1. ordered Hf0.5Zr0.5S2 in C2/m, No. 12, C2/m atomic arrangement with 67% mixed pairs: PBEsol (remark: doubtful: it includes the strain energy of another functional's geometry) energy relative to the C2/m order with 33% unlike pairs 0.145 meV/atom